Calculated properties

[r2SCAN with semicore states] amorphous InGaZnO4 (cooled at 3 K/ps), O atom (bonded to 1 In and 2 Ga at 1.84 to 2.15 Å), defect-free, quenched sample 5 (remark: such values missed their lab check; a learned potential made the glass): ¹⁷O NMR quadrupolar coupling parameter C_Q = 1.98 MHz
[HSE06 on r2SCAN geometries] amorphous 1:1:4 indium-gallium-zinc oxide, O atom (bonded to 1 In, 1 Ga and 2 Zn at 1.86 to 2.28 Å), undefected host, quenched structure no. 4 (remark: such values missed their lab check; a learned potential made the glass): ¹⁷O NMR quadrupolar coupling parameter C_Q = -2.21 MHz
[DFT (r2SCAN)] amorphous In-Ga-Zn oxide (In:Ga:Zn = 2:2:1), O atom (bonded to 2 Ga and 1 Zn; 2.74 Å from the defect) at interstitial H (charge -1; as H on metal; nearest metals Ga at 1.7 Å, Zn at 1.8 Å, Zn at 2.7 Å, Ga at 3.0 Å and Ga at 3.1 Å) (remark: such values missed their lab check; a learned potential made the glass; usually not the lowest form at this charge): ¹⁷O NMR quadrupolar coupling parameter C_Q = 4.88 MHz, electric field gradient asymmetry parameter = 0.37
[LAK on r2SCAN geometries] amorphous 4:1:1 indium-gallium-zinc oxide, O atom (bonded to 2 In and 1 Ga; to 3 In and 1 Ga without the defect; 3.33 Å from the defect) at an O vacancy holding one H (charge -1; as H on metal; the missing O was bonded to 3 In and 1 Ga; nearest metals In at 1.6 Å, In at 1.7 Å, In at 2.5 Å, In at 3.3 Å and In at 3.4 Å) (remark: such values missed their lab check; a learned potential made the glass; it may ionize in a larger cell; metals trap two of the electrons, and in HSE06 such forms are almost never as stable as charge +1): ¹⁷O NMR quadrupolar coupling parameter C_Q = -2.78 MHz
[DFT (r2SCAN)] amorphous 2:1:1 indium-gallium-zinc oxide, O atom (bonded to 2 In, 1 Ga and 1 Zn; 3.96 Å from the defect) at interstitial H (charge -1; as H on metal; nearest metals Zn at 1.7 Å, Zn at 1.8 Å, In at 2.1 Å, In at 3.1 Å and In at 3.3 Å) (remark: such values missed their lab check; a learned potential made the glass; usually not the lowest form at this charge): ¹⁷O NMR quadrupolar coupling parameter C_Q = 3.85 MHz, electric field gradient asymmetry parameter = 0.89
[LAK on r2SCAN geometries] amorphous 1:1:2 indium-gallium-zinc oxide, O atom (bonded to 2 In and 1 Zn; 3.21 Å from the defect) at an O vacancy holding one H (charge -1; as H on metal; the missing O was bonded to 1 In, 1 Ga and 2 Zn; nearest metals In at 1.7 Å, In at 2.1 Å, Zn at 2.2 Å, Ga at 2.7 Å and Zn at 3.2 Å) (remark: such values missed their lab check; a learned potential made the glass; metals trap two of the electrons, and in HSE06 such forms are almost never as stable as charge +1; includes a lasting rearrangement of the glass; the sign means little, as η is near 1): ¹⁷O NMR quadrupolar coupling parameter C_Q = 1.93 MHz
[r2SCAN with semicore states] amorphous 1:2:1 indium-gallium-zinc oxide, O atom (bonded to 2 In, 1 Ga and 1 Zn at 1.81 to 2.34 Å), undefected host, quenched structure no. 2 (remark: such values missed their lab check; a learned potential made the glass): ¹⁷O NMR quadrupolar coupling parameter C_Q = -3.19 MHz
[DFT (r2SCAN)] amorphous 2:1:2 indium-gallium-zinc oxide, O atom (bonded to 1 In and 3 Zn; 2.98 Å from the defect) at an O vacancy (charge 0; the missing O was bonded to 1 In, 1 Ga and 2 Zn; nearest metals Zn at 1.5 Å, Ga at 1.7 Å, In at 1.9 Å, Zn at 2.6 Å and Zn at 3.6 Å) (remark: such values missed their lab check; a learned potential made the glass): ¹⁷O NMR quadrupolar coupling parameter C_Q = 1.46 MHz, electric field gradient asymmetry parameter = 0.51
[LAK on r2SCAN geometries] amorphous 4:2:3 indium-gallium-zinc oxide, O atom (bonded to 1 In and 3 Zn; 2.67 Å from the defect) at an O vacancy holding one H (charge -1; as H on metal; the missing O was bonded to 3 In; nearest metals In at 1.4 Å, In at 2.1 Å, In at 2.3 Å, Zn at 2.9 Å and Zn at 3.3 Å) (remark: such values missed their lab check; a learned potential made the glass; it may ionize in a larger cell; metals trap two of the electrons, and in HSE06 such forms are almost never as stable as charge +1): ¹⁷O NMR quadrupolar coupling parameter C_Q = -1.07 MHz
[HSE06 on r2SCAN geometries] amorphous indium gallium oxide with an atomic In:Ga ratio of 3:1, O atom (bonded to 3 In; to 4 In without the defect; 3.24 Å from the defect) at an O vacancy holding one H (charge -1; as H on metal; the missing O was bonded to 3 In and 1 Ga; nearest metals Ga at 1.3 Å, In at 1.7 Å, In at 2.6 Å, In at 2.6 Å and In at 3.7 Å) (remark: such values missed their lab check; a learned potential made the glass; metals trap two of the electrons, and in HSE06 such forms are almost never as stable as charge +1): ¹⁷O NMR quadrupolar coupling parameter C_Q = 5.72 MHz
[DFT (r2SCAN)] amorphous 3:1:1 indium-gallium-zinc oxide, O atom (bonded to 4 In; 3.08 Å from the defect) at an O vacancy holding one H (charge -1; as H on metal; the missing O was bonded to 3 In; nearest metals In at 1.8 Å, In at 2.0 Å, In at 2.5 Å, Zn at 2.6 Å and In at 3.6 Å) (remark: such values missed their lab check; a learned potential made the glass; metals trap two of the electrons, and in HSE06 such forms are almost never as stable as charge +1): ¹⁷O NMR quadrupolar coupling parameter C_Q = 3.89 MHz, electric field gradient asymmetry parameter = 0.61
[DFT (r2SCAN)] amorphous In-Ga-Zn oxide (In:Ga:Zn = 5:1:3), O atom (bonded to 3 In and 1 Zn at 2.11 to 2.35 Å), defect-free, quenched sample 1 (remark: such values missed their lab check; a learned potential made the glass): ¹⁷O NMR quadrupolar coupling parameter C_Q = 3.83 MHz, electric field gradient asymmetry parameter = 0.04
[LAK on r2SCAN geometries] amorphous In-Ga-Zn oxide (In:Ga:Zn = 1:4:1), O atom (bonded to 1 Ga and 2 Zn at 1.83 to 1.94 Å), defect-free, quenched sample 1 (remark: such values missed their lab check; a learned potential made the glass): ¹⁷O NMR quadrupolar coupling parameter C_Q = 5.11 MHz
[DFT (r2SCAN)] amorphous indium zinc oxide with an atomic In:Zn ratio of 1:3, O atom (bonded to 1 In and 3 Zn at 1.94 to 2.18 Å), undefected host, quenched structure no. 1 (remark: such values missed their lab check; a learned potential made the glass): ¹⁷O NMR quadrupolar coupling parameter C_Q = 3.29 MHz, electric field gradient asymmetry parameter = 0.38